First-principles data

With optB86b-vdW, we obtain for a PtS2 monolayer on a polar α-In2Se3 monolayer (commensurate 2×2/√3×√3 heterobilayer, twist angle 30°, strain applied to the polar layer, whose dipole points away from PtS2 on its 6-fold coordinated face) (remark: not checked against measurements; sensitive to the choice of valence shells) an interlayer binding energy of 17.30 meV/Å² and an interlayer spacing between the facing atomic planes of 3.220 Å.
With r²SCAN+rVV10, we obtain for (001)-oriented polar orthorhombic Hf0.5Zr0.5O2 (space group Pca2_1) between short-circuited oxygen-terminated IrO2(100) electrodes (8 cation planes thick, ordered alloy, rutile IrO2 strained to fit the film, abrupt single-domain model, polarization counted from cubic fluorite, with 1/2 O removed and 1/2 F added for each outermost cation at its top interface, polarized toward the top interface) (remark: not checked against measurements; an electrode reconstructed; the film became distorted at an interface; the reference film became distorted at an interface; includes any change in the interface's reconstruction) an energy change from the stoichiometric interface (relative to O2 and F2 at 0 K, uncorrected) of -0.95 eV per O replaced.
Calculations on an O atom (neighbours Ga at 1.85 Å (which has 4 O), Zn at 2.04 Å (3 O), In at 2.18 Å (5 O), Zn at 2.43 Å (5 O); 3.59 Å from the defect) at an O vacancy with one H 3.5 Å away (charge -1; as H on metal; the missing O was bonded to 2 In and 1 Zn; the metals nearest to the vacant site are In at 1.6 Å, Zn at 1.7 Å, Zn at 1.8 Å, In at 3.6 Å and Zn at 4.0 Å) in amorphous In-Ga-Zn oxide (In:Ga:Zn = 2:1:2) with DFT (r2SCAN) (remark: not checked against measurements; a learned potential made the glass; metals trap two of the electrons, and in HSE06 such forms are almost never as stable as charge +1; without the cell's charged background, about 0.2 eV higher per unit of positive charge; with the core hole its sign may differ) yield an initial-state O 1s binding-energy shift (relative to its element's mean in the defect-free film) of 0.08 eV and an initial-state O 1s binding-energy shift (relative to the same atom without the defect) of -0.31 eV.
With RPBE, we obtain for zirconium diffusion along the Σ5 (310)[001] symmetric tilt grain boundary in fcc copper (remark: the same calculation in r2SCAN missed its lab check) an activation energy including any defect formation (along [1-30]) of 1.98 eV.
Calculations on B incorporated on the In sublattice in c-In2O3 (In site (C2), +2 charge, off-site B relaxation, phonon–carrier scattering neglected, defect density 1e20 cm⁻³, 300 K, RTA) with r²SCAN + T-matrix and Boltzmann transport (remark: this method missed its lab check on dopants that give free carriers; the defect's scattering is probably a little low) yield a phonon frequency (below which 50% of the heat is carried) of 1.2 THz and a phonon mean free path (below which 50% of the heat is carried) of 180 nm.
Calculations on a C atom (bonded to H and 2 C) of intact adsorbed Ru(EtCp)2 on clean (010) face of orthorhombic NiSi (Pnma, shortest axis b) (coverage 0.44 × 10¹⁴ cm⁻²) with r²SCAN on r²SCAN+rVV10 geometries (remark: the thin slab distorts; the surface is metastable, as it has a lower form; partly dissociated, with a bond stretched by over 18%) yield a Bader charge of C (ground state) of -0.10 e, a Bader charge of C (with the core hole, counting its charge) of -1.24 e and an adsorbate's gain of Bader electrons with the core hole (which overstates the charge transfer) of 0.61.
Calculations on Br hopping between interstitial positions in RuSi (Pm-3m) (Br kicks out Si and occupies its site during migration, P_Br2 = 1 bar, extrapolated from infinite dilution, ignoring compound phases) with RPBE + harmonic transition-state theory on rescaled r²SCAN geometries and vibrations (remark: not checked against measurements; the small cell strains the interstitial, raising its energy; the small cell strains the saddle, raising its energy; one saddle of the network is mostly a move of host atoms, with an assumed prefactor; the barrier differs much at the rougher settings that chose the path) yield a log10 of the permeability in atoms/(m s) (100 °C) of -135.4, a log10 of the permeability in atoms/(m s) (400 °C) of -67.2 and a log10 of the permeability in atoms/(m s) (800 °C) of -35.5.
With DFT (r2SCAN), we obtain for a Ga atom (bonded to 4 O; 3.76 Å from the defect) at an O vacancy holding one H (charge -1; as H on metal; the missing O was bonded to 3 Ga; nearest metals Ga at 1.8 Å, Ga at 1.8 Å, Ga at 1.9 Å, Zn at 3.6 Å and Ga at 3.6 Å) in amorphous Ga-Zn mixed oxide with a molar Ga-to-Zn ratio of 5:1 (remark: such values missed their lab check; a learned potential made the glass; metals trap two of the electrons) a quadrupole coupling C_Q of ⁷¹Ga of 19.6 MHz and a field-gradient asymmetry η of 0.55.
With r²SCAN with HSE06 band edges, we obtain for Ru incorporated on the Zn sublattice in wurtzite ZnO (P63mc) (remark: less sure for a partly filled d or f shell; the host's gap may be too narrow) a transition level above valence band (+2/+1) of 1.84 eV and a transition level below conduction band (+2/+1) of 0.71 eV.
Calculations on the (42-61) twin boundary in WC-type TaN with DFT (r2SCAN) yield a shortest N-N distance of 2.70 Å, a shortest N-Ta distance of 1.99 Å and a shortest Ta-Ta distance of 2.65 Å.
Calculations on Tc incorporated on the Zr sublattice in monoclinic ZrO2 (overall spin moment 3 μB when the defect charge is 0, 2 μB when it is -1) with hybrid DFT (HSE06) (remark: such values missed their lab check) yield a relaxation energy (charge 0, from the geometry of charge -1) of 0.84 eV, a Huang Rhys factor (charge 0, from the geometry of charge -1) of 13, an effective phonon energy (charge 0, along the 0/-1 configuration coordinate) of 56 meV, a relaxation energy (charge -1, from the geometry of charge 0) of 0.82 eV, a Huang Rhys factor (charge -1, from the geometry of charge 0) of 13 and an effective phonon energy (charge -1, along the 0/-1 configuration coordinate) of 54 meV.
With rev-vdW-DF2//r²SCAN+rVV10, we obtain for the reaction N(surface) + 3/2 F2(g) → 3 F(surface) + 1/2 N2(g) on GaN(0001), with three F for every four top Ga atoms, after replacing 2.9 N per nm² by 3 F each (1.05 nm² cell) (remark: not checked against measurements; a rebuilt layer, which a real surface needn't reach; the polar slab has an unscreened field) a mean reaction energy (from zero up to this coverage) of -9.68 eV.
With rev-vdW-DF2, we obtain for the band of the N-C stretch of CH2 bonded to C and N (mixed with the N-C stretch of CH3 bonded to N; C-C stretch of CH3 bonded to C; the 2nd highest in wavenumber of 3 such; one mode per cell) at the reacting site before the step O-H* + O-Hf(NEtMe)3* → (O)2Hf(NEtMe)2* + HNEtMe (earlier: Hf(NEtMe)4 binds at O-H and loses NEtMe as HNEtMe) on a-SiO2 with 4.1 surface OH sites per nm² (cell covering 1.5 square nanometres) (remark: such values missed their lab check in r2SCAN+rVV10; one small patch, and a learned potential made the glass) a harmonic wavenumber of 1101 cm-1.
With r²SCAN ΔSCF on r²SCAN+rVV10 geometries, we obtain for a C atom (bonded to 2 H, C and Zn, and to Hf of the surface) of intact adsorbed ZnEt2 on fluorinated monoclinic HfO2(001), with 7.6 bridging F per nm² (coverage 0.95 per nm²) (remark: its lab check passed, but had no case like this; one of several forms of this termination; the surface is metastable, as it has a lower form) a core-level C 1s binding energy (from the vacuum level of the adsorbate-free surface, calibrated to one measured line) of 289.28 eV.
With DFT (r2SCAN), we obtain for an O vacancy near the o-HfO2(100)/a-SiO2 interface (5.7 Å into the orthorhombic HfO2 from interface 2, at a site bonded to 3 Hf, Fermi level at the VBM of orthorhombic HfO2, against O2 molecules) (remark: one site in one model; a nearby site is lower; a lower state of another sort isn't counted; not checked against measurements) a formation energy (charge +2) of 0.73 eV.
With DFT (r2SCAN), we obtain for N on O's site with added H near the interface of amorphous Al2O3 on β-Ga2O3(-201) (depth 1.1 Å in β-Ga2O3 (from interface 1)) (remark: one site in one model; not checked against measurements) a passivation reaction energy (negative if exothermic) exchanging atoms with H2 molecules (Fermi level at mid-gap of β-Ga2O3) of -1.81 eV.